Simulation summary

- Mg3InN (Pm-3m), (111) surface: r2SCAN meta-GGA surface energy per unit area 1.0 J/m^2
- pseudobrookite MgO5Ti2, (110)-oriented surface: r2SCAN+rVV10 surface energy per unit area 1.0 J/m^2
- NbNi15Si24 (P3m1), (01-11) surface, no spin: r2SCAN meta-GGA surface energy per unit area 1.6 J/m^2
- NZr2 (No. 136), (210)-oriented surface: r2SCAN+rVV10 surface energy per unit area 2.3 J/m^2